Calculated properties

We ran HSE06 on chlorine replacing sulfur (Cl_S) in CuS2Sc in P3m1, #156 (Wyckoff position 1a (0, 0, 0.62)) and found that its transition level above valence band (+1/0) is 1.86 eV and its transition level below conduction band (+1/0) is 0.04 eV.